formula; symmetry; theory; result
C15H14N4O6; P-1; r2SCAN+rVV10; "electron density of states mass 13 m_e; effective density of conduction states at 300 K 1.1e+21 per cm³; distance to the next conduction band 0.00 eV; hole mass 9.6 m_e; hole density of states mass 9.0 m_e; effective density of valence states at 300 K 6.8e+20 per cm³"
Hf3Mg; I4/mmm; DFT-r2SCAN; "interband ε2 (3 eV) 13; interband ε2 (5 eV) 6.2"
HfK2Br2Cl4; C2/m; r2SCAN+rVV10; "elastic constant (C44) 2.6 GPa; elastic constant (C55) 5.2 GPa; elastic constant (C66) 4.3 GPa; elastic constant (C15) -2.4 GPa; elastic constant (C25) 0.3 GPa; elastic constant (C35) 2.4 GPa"
monoclinic K3Fe(CN)6; P21/c; DFT-r2SCAN; "bulk over shear modulus 4.06; longitudinal sound speed 3.66 km/s; transverse sound speed 1.57 km/s; mean sound speed 1.78 km/s; Debye temperature 201 K; minimum lattice thermal conductivity 0.55 W/(m K)"